Compound & Symmetry & System & Theory & Remark & Result \\
\hline
GaAl3N2P2 & P3m1 & (11-20) surface, 5.2 Å film & r2SCAN+rVV10 & - & theoretical smallest direct gap 1.792 eV \\
Sc-Zr-Ir compound Sc$_{2}$ZrIr$_{9}$ & P4/mmm & neutral missing Ir atom (VIr) (site 1 of 4), 24-atom cell, from the pure elements & N12 & doubtful: it includes the strain energy of another functional's geometry & defect formation energy 2.9 eV \\
Mg-La-Ag compound Mg$_{2}$LaAg & F-43m & Sr atom occupying a La lattice site (SrLa), 1 in 8 & PET-OMat-S (machine-learned potential) & - & substitution energy 0.5 eV \\
Sn7SiGe8 & P1 & neutral Si-on-Ge antisite (site 1 of 8), 32-atom cell & r2SCAN & - & mean outward shift of the defect site's first shell of neighbours -0.035 Å; largest shift of a host atom 0.037 Å \\
HfO$_{8}$SiTi$_{2}$ & Cmm2 & - & PBEsol & without LO-TO splitting & top optical phonon 825 cm-1 \\
Pd$_{2}$S$_{3}$Se & P2$_{1}$ & (100) face, 5.8 Å film & MS-PBEl & - & theoretical band gap 0.9 eV \\
Mn-Au compound MnAu$_{7}$ & I4/mmm & neutral interstitial Mn (Mn$_{\mathrm{i}}$), 32-atom cell & optPBE-vdW & - & density of states within about 0.4 eV of the Fermi level 0.396 states/eV per atom; spin polarisation near the Fermi level -4.35 %; net spin moment of the cell 3.945 μB; largest spin moment on one atom 3.889 μB \\
Sc-Pd-Ga compound ScPd$_{6}$Ga$_{2}$ & C2/m & (110) face, 7.7 Å film & r2SCAN+D3(BJ) & - & surface energy 1.9 J/m2 \\